{"compound": "O₂/diamond(111) with 1 ML of H atop the surface C atoms", "system": "molecular adsorption, coverage 1.14 nm⁻²", "method": "r2SCAN+rVV10", "remark": "the gap nearly closes, so it's sensitive to the cell and method", "shortest non-bonded adsorbate O to surface H distance [Å]": 2.85, "largest-magnitude change in O-O bond length on adsorption (signed) [Å]": 0.003}